Computed values

When the reaction C5H13O2Si* + H2O → C5H14O3Si + H* at a full inhibitor layer of trimethoxy(propyl)silane (bound by Si(nPr)(OMe)3 + H* → SiC5H13O2* + CH4O; 2.8 per nm²) on amorphous SiO2 with 4.1 OH per nm² (1.45 nm² cell) is calculated with optB88-vdW//r2SCAN+rVV10 (remark: r2SCAN+rVV10 missed its lab check on layers' densities and losses; one patch of a glass that a learned potential made; the slab has a lower form), the activation barrier from the adsorbed state is 1.40 eV, the ΔE<sub>TS</sub> (vs. separated reactants) is 0.96 eV, the energy change of reaction from isolated reactants to adsorbed products is 0.23 eV, the overall reaction energy, separated reactants to separated products is 1.29 eV and the desorption energy of the gaseous by-product is 1.06 eV.
We ran rev-vdW-DF2//r2SCAN+rVV10 on the etch step (*Si)2(*SiH)SiH + HF(g) → (*Si)2SiHF + *SiH2 (HF breaking the Si-Si dimer bond) on mono-H-terminated Si(100)-(2×1) (one H bonded to each dimer atom) (1.18 nm² cell) (remark: r2SCAN+rVV10 missed its lab check on barriers) and found that its activation energy from the adsorbed state is 1.44 eV, its apparent activation barrier relative to the separated reactants is 1.25 eV, its E<sub>a</sub>,rev is 2.40 eV and its overall barrier (largest rise from any state to a later one) is 1.44 eV.